When the H interstitial paired with an In-site vacancy in CuAu-type InGaAs2 (In and Ga in alternate (001) planes (the real alloy is mostly random), charge -2, Cs symmetry, local vibrational mode: the 2nd highest of 3, a bend or wag of H across its bond to As) is calculated with r²SCAN, the share of the mode's kinetic energy (on the defect's H) is 0.97 and the angle of the motion from the c axis (for the defect's H) is 90 degrees. We ran r2SCAN+rVV10 on tungsten diselenide (P63/mmc) (2H, (0001)[2-1-10] shear, all other stress components relaxed) and found that its gap between the layers (at 0% shear strain) is 3.254 Å, its gap between the layers (at 1.4% shear strain) is 3.256 Å, its gap between the layers (at 3.5% shear strain) is 3.272 Å, its gap between the layers (at 5.2% shear strain) is 3.294 Å, its gap between the layers (at 6.1% shear strain) is 3.309 Å and its gap between the layers (at 7% shear strain) is 3.323 Å. We ran r2SCAN+rVV10 on polar Pca2₁ ZrO2 with cation-site fractions of 6.25% Ba and 6.25% W (zero stress, one Zr28Ba2W2O64 SQS supercell, coherent switching, oxygen moving across the cation planes, Pbcm pathway) (remark: this method missed its lab check; real films switch at far lower fields) and found that its intrinsic coercive field from the path's steepest slope (forward) is 12.8 MV/cm and its intrinsic coercive field from the path's steepest slope (backward) is 9.8 MV/cm. When the H interstitial paired with Y-site Hf in cubic yttrium oxide (Ia-3) (charge 0, C1 symmetry, local vibrational mode: the 2nd highest of 3) is calculated with HSE06 at r2SCAN's lattice, the harmonic wavenumber is 1108 cm-1. When V_P + F near the Al2O3/InP(001) interface with In termination (2.0 Å inside InP from interface 1, the cation-terminated top InP (001) surface capped by Al2O3) is calculated with HSE (remark: one site in one model; a metastable level; includes a wider rearrangement of the stack; its depth differs with its charge; this method missed its lab check), the transition level above valence band of InP (+2/+1) is 0.80 eV and the transition level above valence band of InP (+1/0) is 0.04 eV. When Nb on Hf's site next to Zr on Hf's site in monoclinic HfO2 (P21/c) (charge 0, spin 1/2, about C1 symmetry, nucleus: O with 1 Nb at 2.00 Å and 2 Hf at 2.07 to 2.13 Å, 2.0 Å from the atom with the most spin) is calculated with PBEsol on HSE06 geometries, the isotropic ¹⁷O hyperfine coupling a is 4.21 MHz, the axial ¹⁷O hyperfine coupling b (A∥ = a + 2b) is -3.54 MHz and the net spin on the atom (in its Voronoi cell) is 0.031 electrons. When a shorted capacitor of polar (Pca21) Hf0.5Zr0.5O2 (001) between W(110) electrodes (8 cation planes thick, ordered alloy, bcc W strained to fit the film, abrupt single-domain model, polarization counted from cubic fluorite, with Mg in place of all the outermost cations and 1 O removed for each outermost cation at its top interface, at the bottom electrode) is calculated with LDA on r2SCAN+rVV10 geometries (remark: the same calculation in r2SCAN+rVV10 missed its lab check; includes any change in the interface's bonding), the change in the electron barrier on polarization switching (pointing away from the electrode minus toward it) is -0.28 eV. We ran PBE0-D3(BJ)//ωB97X-D3(BJ) on gaseous Pt(OH)(Me-amd) (name: (N,N'-dimethylacetamidinato)(hydroxo)platinum) (remark: not checked against measurements) and found that its vertical ionization energy is 7.58 eV, its adiabatic ionization energy is 7.25 eV, its vertical electron affinity is 0.08 eV, its adiabatic electron affinity (the anion is rearranged) is 1.68 eV and its anion vertical detachment energy (the anion is rearranged) is 2.58 eV.